DFT results

r²SCAN run on Ag3GeS4 [I-42m, No. 121] finished: occupied S 3p band center relative to the Fermi level = -3.06 eV
r²SCAN run on La5Cu2Ga3Al15 [I4mm] finished: electronic DOS at the Fermi energy = 0.47 per eV per atom
r2SCAN shifted to the HSE06 gap + spin-orbit coupling run on K2Pb3C3O9F2 [P6_3/mmc, No. 194] finished: ordinary-ray index of refraction at a wavelength of 589 nm = 1.99, n (E ∥ c, λ = 589 nm) = 1.78
r²SCAN run on Ti3MoIn2 [Cmmm] finished: average imaginary part of the interband relative permittivity (800–2500 nm) = 32
r²SCAN run on marcasite-type MnSb2 finished: closest Mn–Sb contact distance = 2.71 angstrom
r²SCAN run on Pt5Ni4 [P1, No. 1] finished: plasma frequency = 4.25 eV, rms Fermi velocity ⟨v_F²⟩^(1/2) = 3.56 ×10⁵ m/s, ρλ = 12.0 ×10⁻¹⁶ Ω m², minimum plasma frequency = 3.91 eV, max. plasma freq. = 4.55 eV, product of resistivity and electron mean free path along the most favourable axis = 10.8 ×10⁻¹⁶ Ω m²
HSE06 run on Pt5Ni6 [P1, No. 1] finished: calculated bandgap = 0.00 eV
r2SCAN+U+rVV10 run on In2Mn3F8 [C2/m, No. 12] finished: ratio of bulk to shear moduli (K/G) = 2.98, longitudinal wave speed cL = 2.74 km/s, transverse acoustic velocity = 1.32 km/s, mean acoustic wave velocity = 1.48 km/s, characteristic Debye temperature Θ = 169 K, minimum phonon thermal conductivity = 0.44 W m⁻¹ K⁻¹